At the r2SCAN+D3(BJ)-ATM level, a h-Al<sub>2</sub>Ti(100) slab (thickness t = 7.8 Å) shows a work function of 4.25 eV.